DFT results

When a free-standing 2.3 nm diameter [110] nanowire of Au (Fm-3m, cubic) (69 atoms per repeat) is calculated with r²SCAN, the average change in bond distances from the unrelaxed bulk cut to the optimized geometry is -0.5 % and the maximum transverse internuclear separation d_max in the wire is 22.6 Å.
When a free-standing 1.66 nm diameter [10-10] nanowire of MoP (P-6m2, hexagonal) (84 atoms per repeat, as Mo42P42) is calculated with r²SCAN (remark: magnetic here, unlike the bulk, perhaps spuriously), the average change in bond distances from the unrelaxed bulk cut to the optimized geometry is -0.6 % and the maximum transverse internuclear separation d_max in the wire is 16.1 Å.